First-principles data

When the reaction WCl5 → WCl4* + Cl* (dissociative adsorption) on bare Co(0001) (0.84 nm² cell) is calculated with r2SCAN+rVV10, the d(W–Cl) at the TS (bond cleaved) is 2.84 Å and the lower bound on the size of the imaginary frequency along the reaction coordinate at the TS is 73 cm-1.